First-principles data

With r2SCAN+rVV10, we obtain for the (110) surface of In2GeS (I-42d) a surface energy σ of 0.6 J/m^2.
With HSE06+D3, we obtain for rhombohedral HgInPSe (R3m, rhombohedral) a net magnetization of 0.0 μB/atom.
With r2SCAN+U, we obtain for monoclinic Sr3ZnV12O32 (Cm, monoclinic) (remark: the magnetic order is undecided) a maximum local magnetic moment of 0.77 Bohr magnetons, a magnetisation μ0M of 0.07 T and a FM stabilisation energy against the most favourable competing order of 0.0 meV per magnetic atom.
With r2SCAN, we obtain for a F interstitial defect (F_i) in orthorhombic MgZr3O (Cmcm, orthorhombic) a F binding energy (one added atom) of 4.08 eV, a relaxation volume of one F interstitial of 4.7 Å^3 and a net spin moment change of the simulation cell after inserting one fluorine atom of 0.00 Bohr magnetons.
Calculations on hexagonal close-packed Tc with r2SCAN yield a modulus of rigidity (G) of 131 GPa and an elastic modulus of 346 GPa. As measured, it has a shear modulus of 123 GPa (hcp, polycrystal, 298 K) and a Young's modulus of 328 GPa (hcp, polycrystal, 78 K).
Calculations on monoclinic Ga2AlTe3 (C2/m, monoclinic) (anion: Te) with r2SCAN yield a hydrolysis energy (forming H2Te) of -1.36 eV per H₂O.
With r2SCANh, we obtain for triclinic Ca16Sn15AsO48 (P-1, triclinic) (remark: the magnetic order is undecided) a maximum local magnetic moment of 0.18 Bohr magnetons and a magnetisation μ0M of 0.01 T.
With r2SCAN, we obtain for tetragonal Ca5Bi3O (I4/mcm, tetragonal) a crystal density of 5.45 g/cc, an E_compound − E_competing phases of 18 meV atom⁻¹, a cohesive energy of 3.77 eV/atom and a DOS(EF) of 0.32 per eV per atom.